First-principles data

Crystal	Space group	System	Theory	Result
rhombohedral AlBiO3	R3c, No. 161	palladium-on-aluminum substitution (Pd_Al), 1 in 8	HSE06	computed widest gap near the Fermi level 2.582 eV; computed gap between filled and empty levels 2.582 eV; net spin moment of the cell 1 μB; largest spin moment on one atom 0.622 μB
CuAg	P4/nmm, No. 129	(100) facet, 4.3 Å film	r²SCAN	density of states within about 0.2 eV of the Fermi level 0.250 states/eV per atom
Rh9TaPu2	P-3m1, No. 164	(0001) facet, 20.4 Å film	r2SCAN+D3(BJ)-ATM	work function 3.96 eV
AlCu3Ti2	P6_3/mmc, No. 194	(10-10) facet, 4.3 Å film	r2SCAN+D3(BJ)	density of states within about 0.2 eV of the Fermi level 0.684 states/eV per atom; spin polarisation near the Fermi level 31.31 %; largest spin moment on one atom 1.264 μB